Computed values

* Mo(211) slab, initially bare, with Br surface coverage of 1.0 atoms per square nanometre, 0.97 nm² cell: RPBE//r2SCAN+rVV10 (remark: r2SCAN+rVV10 missed its lab check on level shifts; r2SCAN+rVV10's magnetism here may be an artefact) WF 4.11 eV, change in work function from the unmodified surface 0.18 eV
* Au(111) slab, initially bare, with Cl surface coverage of 1.1 atoms per square nanometre, 0.87 nm² cell: rev-vdW-DF2//r2SCAN+rVV10 (remark: r2SCAN+rVV10 missed its lab check on level shifts) WF 5.58 eV, change in work function from the unmodified surface 0.14 eV
* NH3 adlayer on Al-terminated NiAl(100), 1.0 nm² cell: rev-vdW-DF2 Φ at 1.0 adsorbates per nm² 3.56 eV, average net Bader charge on each adsorbate at 1.0 nm^-2 -0.10 e, Φ at 2.0 adsorbates per nm² 3.08 eV, average net Bader charge on each adsorbate at 2.0 nm^-2 -0.12 e, Φ at 3.0 adsorbates per nm² 2.70 eV, average net Bader charge on each adsorbate at 3.0 nm^-2 -0.14 e
* initially bare Ta(110), after adsorbing 1.1 O per nm², 0.92 nm² cell: rev-vdW-DF2//r2SCAN+rVV10 (remark: r2SCAN+rVV10 missed its lab check on level shifts) WF 4.83 eV, change in work function from the unmodified surface -0.10 eV
* RhSi (Pnma), free-standing 0.94 nm diameter [100] nanowire, 28 atoms per repeat, as Rh14Si14: RPBE on rescaled r2SCAN geometries (remark: this method missed its lab check on elements' work functions; partly reconstructed from the ideal cut) Φ 4.53 eV
* initially clean VN(100) with 3.0 nm⁻² of N replaced, each by 3 Cl, 0.67 nm² cell: RPBE//r2SCAN+rVV10 (remark: a rebuilt layer, which a real surface needn't reach; its electronic state is in doubt) WF 4.94 eV, change in work function from the unmodified surface 1.44 eV
* OsSi (Pm-3m), free-standing 1.1 nm thick (111) film, 13 atomic layers, both faces Si-terminated: r2SCAN (remark: this method missed its lab check on elements' work functions) Φ 5.25 eV
* dinickel silicide (Pnma), freestanding [100]-oriented nanowire, 0.64 nm in diameter,, 15 atoms per repeat, as Ni10Si5: r2SCAN (remark: this method missed its lab check on elements' work functions; partly reconstructed from the ideal cut; magnetic here, unlike the bulk, perhaps spuriously) Φ 4.71 eV
* 1,3-cyclohexadiene adsorbed on Rh(100), 1.16 nm² cell, chd: 1,3-cyclohexadiene: rev-vdW-DF2 (remark: at best metastable in rev-vdW-DF2; a forced packing, past saturation) Φ at 5.2 adsorbates per nm² 3.54 eV, average net Bader charge on each adsorbate at 5.2 nm^-2 -0.25 e
* Ru(10-10) slab, initially bare, with F surface coverage of 2.2 atoms per square nanometre, 0.92 nm² cell: r2SCAN+rVV10 (remark: not fully relaxed; r2SCAN+rVV10's magnetism here may be an artefact; this method missed its lab check on level shifts) WF 5.46 eV, change in work function from the unmodified surface 0.60 eV
* W(110), with half a layer of O in threefold hollows (2×1), after adsorbing 10.6 Cl per nm², 1.13 nm² cell: r2SCAN+rVV10 (remark: a rebuilt layer, which a real surface needn't reach; this method missed its lab check on level shifts) WF 6.19 eV, change in work function from the unmodified surface 1.06 eV
* Pd(111) slab, initially bare, with Br surface coverage of 5.1 atoms per square nanometre, 0.79 nm² cell: RPBE//r2SCAN+rVV10 (remark: its electronic state is in doubt; r2SCAN+rVV10 missed its lab check on level shifts; r2SCAN+rVV10's magnetism here may be an artefact) WF 5.08 eV, change in work function from the unmodified surface 0.06 eV
* homoatomic Ir adatoms on the iridium (100) surface, 1.19 nm² cell: rev-vdW-DF2 Φ at 0.8 adsorbates per nm² 5.51 eV, average net Bader charge on each adsorbate at 0.8 nm^-2 -0.08 e, Φ at 13.4 adsorbates per nm² 5.81 eV, average net Bader charge on each adsorbate at 13.4 nm^-2 -0.06 e
* palladium monosilicide (Pnma), freestanding 0.56-nm-thick (100)-oriented thin film, 8 atomic layers, both faces Si-terminated and cut 0.97 Å above the next Pd layer: RPBE on rescaled r2SCAN geometries (remark: this method missed its lab check on elements' work functions) Φ 4.80 eV
* initially unpassivated ZrN(100) with bromine adsorbed to an areal density of 1.2 atoms/nm², 0.84 nm² cell: rev-vdW-DF2//r2SCAN+rVV10 WF 3.94 eV, change in work function from the unmodified surface 1.22 eV
* initially bare Ag(100), after adsorbing 24.1 O per nm², 1.33 nm² cell: r2SCAN+rVV10 (remark: a rebuilt layer, which a real surface needn't reach; the slab may be too thin; this method missed its lab check on level shifts) WF 5.54 eV, change in work function from the unmodified surface 1.27 eV